DFT results

We ran DFT-PBEsol on intermetallic YCdTlPb (space group Pmmm) and found that its PBEsol orientation-averaged coefficient of linear thermal expansion α at room temperature in the full quasiharmonic approximation is 22.1 ×10⁻⁶ K⁻¹.
We ran PBEsol, fully quasi-harmonic on YbTiN2 (ytterbium titanium nitride) (space group R-3m) and found that its PBEsol orientation-averaged coefficient of linear thermal expansion α at room temperature in the full quasiharmonic approximation is 10.8 ×10⁻⁶ K⁻¹.